PBEsol run on FeCoNi, (100)-oriented slab, about 12 Å thick ({0001} on the underlying hexagonal axes) finished: DOS within ~0.2 eV of E_F = 1.273 states/eV per atom, spin polarization around the Fermi energy = -14.79 %, highest spin magnetic moment among all atomic sites = 1.999 Bohr magnetons
r²SCAN run on orthorhombic HfNiSi₂ [Pmn2₁, #31] finished: DOS within ~0.2 eV of E_F = 0.251 states/eV per atom
PBEsol run on bcc iron, (111) surface plane, 8.9 Å film finished: DOS within ~0.2 eV of E_F = 1.262 states/eV per atom, spin polarization around the Fermi energy = 13.68 %, highest spin magnetic moment among all atomic sites = 2.704 Bohr magnetons
PBEsol run on monoclinic PdAg₂ [C2/m, #12], (100) surface plane, 9.2 Å film finished: DOS within ~0.2 eV of E_F = 0.324 states/eV per atom
PBEsol run on Ru₂Al₃, (001)-oriented slab, about 14 Å thick, with Co for the outermost Al finished: DOS within ~0.2 eV of E_F = 0.764 states/eV per atom, spin polarization around the Fermi energy = -42.35 %, highest spin magnetic moment among all atomic sites = 1.781 Bohr magnetons
PBEsol run on orthorhombic CoFe [Cmmm, #65], (100) surface plane, 4.2 Å film finished: DOS within ~0.2 eV of E_F = 1.390 states/eV per atom, highest spin magnetic moment among all atomic sites = 2.915 Bohr magnetons
r²SCAN run on C38-type manganese aluminum germanide, (100) surface plane, 7.7 Å film finished: DOS within ~0.2 eV of E_F = 0.364 states/eV per atom, spin polarization around the Fermi energy = -22.76 %, highest spin magnetic moment among all atomic sites = 3.257 Bohr magnetons
PBEsol run on tetragonal HfTiNbN₃ [I4mm, #107], (110) surface plane, 8.7 Å film finished: DOS within ~0.2 eV of E_F = 0.413 states/eV per atom
LDA run on monoclinic WMoVS₆ [Cm, #8] finished: DOS within ~0.2 eV of E_F = 0.368 states/eV per atom
PW91 run on hcp Re [P63/mmc], (10-11) surface, 10.5 Å film finished: DOS within ~0.2 eV of E_F = 1.001 states/eV per atom
PBEsol run on ScCoSn [Fmmm], (110) surface, 9.1 Å film finished: DOS within ~0.2 eV of E_F = 0.819 states/eV per atom
PBE run on tetragonal ordered Ta₀.₅Nb₀.₅Se₄ [P422, #89] finished: DOS within ~0.2 eV of E_F = 0.262 states/eV per atom
LDA (VWN) run on CdI2-type cobalt dioxide, freestanding sheet, 4 layers finished: DOS within ~0.2 eV of E_F = 0.893 states/eV per atom, spin polarization around the Fermi energy = -43.26 %, highest spin magnetic moment among all atomic sites = 0.598 Bohr magnetons
PBEsol run on rocksalt yttrium antimonide [Fm3̄m, #225], (001) surface plane, 9.2 Å film finished: DOS within ~0.2 eV of E_F = 0.133 states/eV per atom
PW91 run on orthorhombic Ag₃Sb [Pmmn, #59] finished: DOS within ~0.2 eV of E_F = 0.223 states/eV per atom
r2SCAN+rVV10 run on B19′ NiTi, (010) surface plane, 8.0 Å film finished: DOS within ~0.2 eV of E_F = 0.983 states/eV per atom
PBEsol run on TiFe [Pm-3m], (110) surface, 10.3 Å film (remark: doubtful) finished: DOS within ~0.2 eV of E_F = 0.810 states/eV per atom
PBEsol run on tetragonal HfTiRuCu [P4mm, #99] finished: DOS within ~0.2 eV of E_F = 0.837 states/eV per atom, average Fermi velocity = 2.998 10⁵ m/s
PBE+D3(BJ) run on TiSn2Se6 [C2/m], sheet, 1 layer finished: DOS within ~0.2 eV of E_F = 0.252 states/eV per atom
vdW-DF-cx run on trigonal Ti₃CN₂ [P3̄m1, #164], (101̄0) surface plane, 10.5 Å film finished: DOS within ~0.2 eV of E_F = 0.395 states/eV per atom
WC run on tetragonal cadmium [I4/mmm, #139], (001) surface plane, 10.1 Å film (remark: doubtful) finished: DOS within ~0.2 eV of E_F = 0.489 states/eV per atom
PW91 run on monoclinic ordered Zr₀.₅Ti₀.₅Si₀.₅Ge₀.₅ [P2₁/m, #11] finished: DOS within ~0.2 eV of E_F = 0.370 states/eV per atom
PBE run on Si2CGe [R3m], (11-20) surface, 5.2 Å film finished: DOS within ~0.2 eV of E_F = 0.314 states/eV per atom
PBE run on NaTl-type LiZn, (111) surface plane, 7.0 Å film (remark: doubtful) finished: DOS within ~0.2 eV of E_F = 0.492 states/eV per atom
RPBE run on cubic trinickel silicide [Pm3̄m, #221], (111) surface plane, 6.0 Å film finished: DOS within ~0.2 eV of E_F = 1.028 states/eV per atom
r²SCAN run on ruthenium, (0001)-oriented slab, about 13 Å thick finished: DOS within ~0.2 eV of E_F = 0.949 states/eV per atom
r²SCAN run on orthorhombic ordered LuAl₀.₅Ga₀.₅B₄ [Amm2, #38], (010) surface plane, 4.6 Å film finished: DOS within ~0.2 eV of E_F = 0.366 states/eV per atom
PBE run on tungsten, (110)-oriented slab, about 11 Å thick finished: DOS within ~0.2 eV of E_F = 0.720 states/eV per atom
AM05 run on orthorhombic Cu₂NiSn [Cmcm, #63], (001) surface plane, 6.5 Å film (remark: doubtful) finished: DOS within ~0.2 eV of E_F = 0.578 states/eV per atom
PBE run on SnPb2SiCGe3 [Amm2], (010) surface, 16.6 Å film finished: DOS within ~0.2 eV of E_F = 0.295 states/eV per atom
PBE+D3(BJ) run on trigonal TiSeTe [P3m1, #156] finished: DOS within ~0.2 eV of E_F = 0.419 states/eV per atom, average Fermi velocity = 3.858 10⁵ m/s
PBE run on rhombohedral RuIrSi₄ [R3̄m, #166], (112̄0) surface plane, 4.0 Å film finished: DOS within ~0.2 eV of E_F = 0.624 states/eV per atom